Calculations on orthorhombic GaCu2Y2 (Cmmm, no. 65) with SevenNet-0 (machine-learned potential) yield a bulk elastic modulus of 67 GPa.
Calculations on trigonal GeSi4C5 (P3m1, no. 156) with r2SCAN yield a bulk elastic modulus of 220 GPa.
With PBEsol, we obtain for Ba6Mo2N6O (R-3) a bulk elastic modulus of 56 GPa.
Calculations on Hf2NbGa2 (P4/mbm) with PBEsol yield a bulk elastic modulus of 146 GPa.
With PET-OMat-S (machine-learned potential), we obtain for triclinic NiAlMo8Ta2 (P-1, no. 2) a bulk elastic modulus of 211 GPa.
Calculations on MgZnSe2 (P4/mmm) with WC yield a bulk elastic modulus of 75 GPa.
With MACE-MPA-0 (machine-learned potential), we obtain for tetragonal InNiZrLi (P4_222, no. 93) a bulk elastic modulus of 77 GPa.
With r2SCAN, we obtain for tetragonal Ti2LaBaC5 (P4/mmm, no. 123) a bulk elastic modulus of 122 GPa.
With r2SCAN, we obtain for tetragonal TaPbNO2 (P4/mmm, no. 123) (at the lattice parameters of BaTaNO2) a bulk elastic modulus of 185 GPa.
With MACE-MPA-0 (machine-learned potential), we obtain for triclinic AlZnMg2 (P1, no. 1) a bulk elastic modulus of 50 GPa.
With MACE-MPA-0 (machine-learned potential), we obtain for Lu4Sc2CoO12 (P1) a bulk elastic modulus of 148 GPa.
Calculations on tetragonal AuCs5O2Se (P4/mmm, no. 123) with r2SCAN yield a bulk elastic modulus of 21 GPa.
With rigid-ion Morse (force field), we obtain for hexagonal Sc2Mg2O5 (P6_3/mmc, no. 194) a bulk elastic modulus of 154 GPa.
Calculations on rhombohedral Pd3Pt2Co (R32, no. 155) with SevenNet-0 (machine-learned potential) yield a bulk elastic modulus of 184 GPa.
With PBEsol, we obtain for monoclinic InIrY (C2/m, no. 12) a bulk elastic modulus of 88 GPa.
With HSE06, we obtain for tetragonal CdMgS2 (P-4m2, no. 115) a bulk elastic modulus of 59 GPa.
Calculations on rhombohedral RuLiSe3 (R-3, no. 148) with SevenNet-l3i5 (machine-learned potential) yield a bulk elastic modulus of 56 GPa.
Calculations on triclinic C18H4Br4N4S4 (P-1, no. 2) with PET-OMat-S+D3(BJ) (machine-learned potential) yield a bulk elastic modulus of 15 GPa.
With SevenNet-l3i5 (machine-learned potential), we obtain for orthorhombic ZnSrBaP2 (Cmc2_1, no. 36) a bulk elastic modulus of 45 GPa.
Calculations on tetragonal VNbO5 (P4/nmm, no. 129) with PET-OMAD-S (machine-learned potential) yield a bulk elastic modulus of 84 GPa.
With PBEsol, we obtain for tetragonal AgPdCaSi2 (I-4m2, no. 119) a bulk elastic modulus of 106 GPa.
With MACE-MPA-0 (machine-learned potential), we obtain for PbGe3O8 (C2/m) a bulk elastic modulus of 169 GPa.
Calculations on tetragonal CuPt5P (P4/mmm, no. 123) with r2SCAN yield a bulk elastic modulus of 236 GPa.
Calculations on tetragonal Be2SnGeBi4 (I-4, no. 82) with MACE-MPA-0 (machine-learned potential) yield a bulk elastic modulus of 43 GPa.